HSE06 ΔSCF on r²SCAN geometries gives an In atom (neighbours O at 2.04, 2.16, 2.19, 2.23, 2.24 and 2.63 Å; nearest metal In at 3.22 Å; 2.28 Å from the defect) at interstitial H (charge +1; as a hydroxyl; nearest metals In at 2.3 Å, Zn at 2.4 Å, Zn at 2.4 Å, Ga at 2.7 Å and In at 2.8 Å) in a-InGaZnO4 (cooling rate 3 K/ps) (remark: not checked against measurements; a learned potential made the glass; includes a lasting rearrangement of the glass; without the cell's charged background, about 0.2 eV higher per unit of positive charge) an indium 3d core-level binding energy minus its mean value in the film without defects of -0.05 eV.